DFT results

| Crystal | Symmetry | Method | Result |
|---|---|---|---|
| Cs2F6RbTl | #225 | r²SCAN, of the electrons alone, at long wavelengths | refractive index 1.499; n_max − n_min 0.000 |
| HgTlSb | P63/mmc | r²SCAN+rVV10 | mean atomic volume 27 Å³ per atom |